First-principles data

Na2AlF5 (space group P4/mmm) | r2SCAN | effective mass of electrons: 0.61 m₀
LiLa2AuO2Se2 (space group P-4m2) | PBEsol | effective mass of electrons: 0.25 m₀
Al6AsN5 (space group P31m) | LDA | effective mass of electrons: 0.28 m₀
Zn3HgSSe2Te (space group Pmm2) | r2SCAN | effective mass of electrons: 0.10 m₀
NaLiSn2F6 (space group R3) | PBEsol | effective mass of electrons: 0.65 m₀
Hg2Cd4TeSSe4 (space group Cm) | HSE03 | effective mass of electrons: 0.06 m₀
LiICl2 (space group P63/mmc) | rMS-RPBEl | effective mass of electrons: 0.67 m₀
Na3CrH6 (space group R-3) | HSE06 | effective mass of electrons: 0.70 m₀
ordered Ga0.8Al0.2P (space group I-4m2) | r2SCAN (remark: doubtful) | effective mass of electrons: 0.34 m₀
Mg4S2SeTe (space group Amm2) | PBEsol | effective mass of electrons: 0.24 m₀
Ca3Zn3Bi2SbH3 (space group R3) | r2SCAN | effective mass of electrons: 0.23 m₀
Na2Li2SnO4 (space group C2/m) | TASK | effective mass of electrons: 0.51 m₀
H5NBr2 (space group Imm2) | GLLB-SC | effective mass of electrons: 0.43 m₀
Bi2SO6 (space group C2/c) | r2SCAN | effective mass of electrons: 0.55 m₀
CuAg3Br4 (space group P-43m) | MS0 | effective mass of electrons: 0.21 m₀
CsLi2Sb (space group Amm2) | HSE06 | effective mass of electrons: 0.26 m₀